DFT-HSE06 predicts that a vacancy on the Ru sublattice (V_Ru) in Nb2NiRuSn2 [I-42d] has a (+/2+) CTL above the VBM of 0.54 eV, a (+/2+) CTL below the CBM of 0.03 eV, a (0/+) CTL above the VBM of 0.57 eV and a (0/+) CTL below the CBM of 0.00 eV.
r²SCAN+rVV10 with HSE06 band edges gives a vacancy on the F sublattice (V_F) in SrSbS2F [P-1] (2i site at (0.0, 0.25, 1.0), under the growth conditions most favorable for the defect) an E_form (E_F at midgap) of 0.14 eV.
DFT-r2SCAN gives a random alloy of LaCu0.375Al0.625O3 [R-3c] an average volume per atom of 11.2 Å³/atom.
DFT-HSE06 predicts that the CoAuF6(-212) surface [P-1] (terminated by half a layer of F over half a layer of F and F, from the bulk band edges) has a conduction band minimum below the vacuum level of 7.31 eV.
DFT-HSE06 gives Al on Zr's site in BaZr4(PO4)6 [R-3] (site 6c at 0 0 0.15) (remark: further charges may be stable) a (-/0) CTL above the VBM of 0.88 eV and a (-/0) CTL below the CBM of 5.55 eV.
r²SCAN+rVV10 with HSE06 band edges predicts that a Fe-for-Be substitution (Fe_Be) in SiS2-type beryllium diiodide has a no. of unpaired electrons for defect charge +1 of 5, a no. of unpaired electrons for defect charge 0 of 4 and a no. of unpaired electrons for defect charge -1 of 3.
DFT-r2SCAN gives the dilute limit of Mn doping in VNiP [Pnma] (remark: it replaces V) a ΔH_sol at saturation of 0.04 eV, a relaxation volume ΔV_rel of 1.0 Å³ per solute atom and a magnetic moment of the solute atom of 3.5 Bohr magnetons.
r²SCAN on a learned potential's paths predicts that Cu_i migration in Cu3Sn [P63/mmc] (path: the easiest) has an activation energy for migration of 0.05 eV.